{"formula": "PbGe4SeTe4", "sg": "I4/mmm, #139", "xc": "r2SCAN", "E_form [eV/atom]": -0.11}
{"formula": "Al2CoRh3Ni2", "sg": "Fmmm, #69", "xc": "r2SCAN", "remark": "doubtful", "E_form [eV/atom]": -0.49}
{"formula": "SnGe3RuP4", "sg": "P1", "xc": "r2SCAN", "E_form [eV/atom]": -0.21}
{"formula": "Ti2AlN", "sg": "R3m, #160", "xc": "r2SCAN", "E_form [eV/atom]": -1.27}
{"formula": "PdAg3", "sg": "P6_3/mmc, #194", "xc": "HSE06", "remark": "doubtful: it includes the strain energy of another functional's geometry", "E_form [eV/atom]": -0.10}
{"formula": "ordered Si0.5Ge0.1Sn0.4", "sg": "R3m, #160", "xc": "MACE-MPA-0 (machine-learned potential)", "E_form [eV/atom]": 0.13}
{"formula": "BePb4S5", "sg": "R-3m, #166", "xc": "HSE06", "E_form [eV/atom]": -0.43}
{"formula": "ordered In0.375Ga0.625Sb", "sg": "R3m, #160", "xc": "AM05", "remark": "doubtful: it includes the strain energy of another functional's geometry", "E_form [eV/atom]": -0.10}
{"formula": "AgCuZnAl", "sg": "F-43m", "xc": "r²SCAN+rVV10", "E_form [eV/atom]": -0.05}
{"formula": "MgIrZn2", "sg": "I4/mmm, #139", "xc": "PET-MAD-S 1.6 (machine-learned potential)", "E_form [eV/atom]": -0.37}
{"formula": "Nb3Mo3Al2", "sg": "Pmm2, #25", "xc": "r²SCAN+D3(BJ)+SOC", "E_form [eV/atom]": -0.25}
{"formula": "BaIn2S2Se2", "sg": "Cccm, #66", "xc": "LDA", "remark": "doubtful: it includes the strain energy of another functional's geometry", "E_form [eV/atom]": -1.08}
{"formula": "ZnSi", "sg": "P2_1/m, #11", "xc": "r²SCAN-L", "remark": "doubtful: it includes the strain energy of another functional's geometry", "E_form [eV/atom]": 0.23}
{"formula": "Cs2NaCdF6", "sg": "Fm-3m", "xc": "HSE06", "E_form [eV/atom]": -2.31}
{"formula": "Sc2RuNi", "sg": "P4/mmm, #123", "xc": "AM05", "E_form [eV/atom]": -0.53}
{"formula": "AgInZrSe3", "sg": "P21/m", "xc": "PBEsol", "E_form [eV/atom]": -0.76}
{"formula": "Zr2AgZn", "sg": "Pmm2", "xc": "TM", "remark": "doubtful: it includes the strain energy of another functional's geometry", "E_form [eV/atom]": -0.11}
{"formula": "NaSbTe2", "sg": "R3m, #160", "xc": "r2SCAN", "E_form [eV/atom]": -0.52}
{"formula": "InAl3AsPSb2", "sg": "Cm, #8", "xc": "r2SCAN", "E_form [eV/atom]": -0.36}
{"formula": "Sb2S2Te", "sg": "R3m", "xc": "rev-vdW-DF2", "E_form [eV/atom]": -0.28}
{"formula": "In2SiO", "sg": "I-42d, #122", "xc": "LDA", "remark": "doubtful: it includes the strain energy of another functional's geometry", "E_form [eV/atom]": -0.50}
{"formula": "copper aluminum telluride", "sg": "R-3m, #166", "xc": "MACE-MPA-0 (machine-learned potential)", "E_form [eV/atom]": -0.17}
{"formula": "Pt3PdSi2", "sg": "Cm", "xc": "HSE06", "remark": "doubtful: it includes the strain energy of another functional's geometry", "E_form [eV/atom]": -0.83}
{"formula": "ordered Pb2Si0.5Ge2.5", "sg": "Cm, #8", "xc": "PET-OMat-S (machine-learned potential)", "E_form [eV/atom]": 0.24}